First-principles data

VCoSi [F-43m], neutral Co vacancy, 24-atom cell; r2SCAN; total magnetization of the cell 1 Bohr magnetons; largest single-site spin moment (m_max) 0.334 Bohr magnetons
Bi2MnTe4, point defect Al_Mn in a sheet, 1 in 4; LDA (remark: doubtful: the moment doesn't fit the electron count, so bands are partly filled on this k-mesh); total magnetization of the cell 14.22 Bohr magnetons; largest single-site spin moment (m_max) 4.223 Bohr magnetons
Ni5Cu3 [I4/mmm], point defect Mn_Cu (next to 4 Cu and 8 Ni), 16.7% Mn; r2SCAN; total magnetization of the cell 9.38 Bohr magnetons; largest single-site spin moment (m_max) 3.719 Bohr magnetons
4H-Ge, point defect In_Ge (site 1 of 2), 12.5% In; PBEsol (remark: doubtful); total magnetization of the cell 0.133 Bohr magnetons; largest single-site spin moment (m_max) 0.024 Bohr magnetons
YLiSe2 [R-3m], point defect Zr_Y, 25% Zr; r2SCAN (remark: doubtful: the moment doesn't fit the electron count, so bands are partly filled on this k-mesh); total magnetization of the cell 0.656 Bohr magnetons; largest single-site spin moment (m_max) 0.333 Bohr magnetons
WMo3S6Se2 [P3m1], N substituting for Se (site 2 of 2), 25% N; PBE+D3(BJ) (remark: doubtful); total magnetization of the cell 0.283 Bohr magnetons; largest single-site spin moment (m_max) 0.088 Bohr magnetons
Al7P2As5 [R3m], neutral P vacancy (site 1 of 2), 56-atom cell; PBE (remark: doubtful: the moment doesn't fit the electron count, so bands are partly filled on this k-mesh); total magnetization of the cell 0.778 Bohr magnetons; largest single-site spin moment (m_max) 0.050 Bohr magnetons
wurtzite CdS, neutral point defect Cd_i, 36-atom cell; r2SCAN (remark: doubtful); total magnetization of the cell 0.245 Bohr magnetons; largest single-site spin moment (m_max) 0.052 Bohr magnetons
zinc-blende CdTe [F-43m], neutral point defect Vac_Cd, 32-atom cell; HSE06; total magnetization of the cell 2 Bohr magnetons; largest single-site spin moment (m_max) 0.164 Bohr magnetons
ordered In0.5Ga0.5S0.5Se0.5, point defect Pb_In in a sheet, 1 in 9; HSE06 (remark: doubtful); total magnetization of the cell 1 Bohr magnetons
ordered GaTe0.25Se0.75 [P3m1], point defect Bi_Te, 1 in 4; revPBE+D3(BJ) (remark: doubtful: the moment doesn't fit the electron count, so bands are partly filled on this k-mesh); total magnetization of the cell 0.556 Bohr magnetons; largest single-site spin moment (m_max) 0.096 Bohr magnetons
ordered LiTa0.5Nb0.5O3 [R3], point defect Sn_Nb, 1 in 4; PBE; total magnetization of the cell 0.999 Bohr magnetons; largest single-site spin moment (m_max) 0.090 Bohr magnetons
AlH3 [Fd-3m], neutral point defect Vac_Al, 64-atom cell; PBEsol (remark: doubtful); total magnetization of the cell 1 Bohr magnetons
Suzuki-type VLi6Cl8, neutral point defect Va_Cl (6-fold site), 30-atom cell; PBE (remark: doubtful: the moment doesn't fit the electron count, so bands are partly filled on this k-mesh); total magnetization of the cell 6.111 Bohr magnetons; largest single-site spin moment (m_max) 3.123 Bohr magnetons
α-CaF2, neutral point defect Vac_F, 24-atom cell; PBEsol; total magnetization of the cell 1 Bohr magnetons; largest single-site spin moment (m_max) 0.044 Bohr magnetons
beta-BiI, point defect Sn_Bi (5-fold site), 1 in 12; PBE+D3(BJ) (remark: doubtful); total magnetization of the cell 0.496 Bohr magnetons; largest single-site spin moment (m_max) 0.093 Bohr magnetons
TiSiO4 [P2], point defect F_O (site 2 of 6), 1 in 24; PBEsol; total magnetization of the cell 1 Bohr magnetons; largest single-site spin moment (m_max) 0.296 Bohr magnetons
YN [P63/mmc], neutral Y vacancy, 48-atom cell; r²SCAN+D3(BJ)-ATM (remark: doubtful: the moment doesn't fit the electron count, so bands are partly filled on this k-mesh); total magnetization of the cell 2.717 Bohr magnetons; largest single-site spin moment (m_max) 0.247 Bohr magnetons
TiSiC2 [R3m], point defect P_C (next to 3 Si and 1 Ti), 7.14% P; HSE06 (remark: doubtful); total magnetization of the cell 0.500 Bohr magnetons; largest single-site spin moment (m_max) 0.140 Bohr magnetons
ordered MnS0.5Se0.5 [R-3m], neutral point defect Vac_S, 28-atom cell; PBEsol; total magnetization of the cell 0.000 Bohr magnetons; largest single-site spin moment (m_max) 3.927 Bohr magnetons
AlGa5Sb6 [P3m1], neutral point defect Al_i, 36-atom cell; r²SCAN+D4 (remark: doubtful); total magnetization of the cell 0.333 Bohr magnetons; largest single-site spin moment (m_max) 0.025 Bohr magnetons
Ga7AlN8 [Cm], C substituting for N (site 2 of 8), 12.5% C; PBE (remark: doubtful); total magnetization of the cell 0.137 Bohr magnetons; largest single-site spin moment (m_max) 0.036 Bohr magnetons
ordered Ge0.5Si2.5N4 [Pm], point defect C_N (site 1 of 8), 1 in 16; PBEsol+D3(BJ); total magnetization of the cell 1 Bohr magnetons; largest single-site spin moment (m_max) 0.672 Bohr magnetons
ordered Sn0.5GeSi1.5N4 [Pm], point defect Sb_Ge (site 1 of 2), 1 in 4; PBEsol+D3(BJ) (remark: doubtful); total magnetization of the cell 0.329 Bohr magnetons; largest single-site spin moment (m_max) 0.053 Bohr magnetons
ordered CdSe0.5Te0.5 [P-4m2], point defect As_Se, 1 in 8; PBEsol (remark: doubtful); total magnetization of the cell 0.001 Bohr magnetons; largest single-site spin moment (m_max) 0.000 Bohr magnetons
ordered Ga0.5Al0.5N [Pmc21], neutral point defect H_i, 32-atom cell; PBE; total magnetization of the cell 1 Bohr magnetons; largest single-site spin moment (m_max) 0.333 Bohr magnetons
rock-salt MgSe [Fm-3m], P substituting for Se, 1 in 27; PBE+D3; total magnetization of the cell 0.935 Bohr magnetons; largest single-site spin moment (m_max) 0.354 Bohr magnetons
BaInBO3F2 [P-62c], Zn substituting for B, 1 in 6; r2SCAN; total magnetization of the cell 1 Bohr magnetons; largest single-site spin moment (m_max) 0.191 Bohr magnetons
Cr2F5 [C2/c], substitutional vanadium impurity at the chromium site (6-fold site), 1 in 8; LDA; total magnetization of the cell 27 Bohr magnetons; largest single-site spin moment (m_max) 2.851 Bohr magnetons
BaI2 [P-62m], point defect Se_I (4-fold site), 16.7% Se; WC; total magnetization of the cell 1 Bohr magnetons; largest single-site spin moment (m_max) 0.456 Bohr magnetons
ScAlN2 [P3m1], O substituting for N (next to 3 Al and 1 Sc), 1 in 18; PBEsol (remark: doubtful); total magnetization of the cell 0.480 Bohr magnetons; largest single-site spin moment (m_max) 0.040 Bohr magnetons
2H-SnS2 [P-3m1], Sb substituting for Sn, under -1.2% of biaxial strain in the (0001) plane, 1 in 9; PBE (remark: doubtful); total magnetization of the cell 0.307 Bohr magnetons; largest single-site spin moment (m_max) 0.042 Bohr magnetons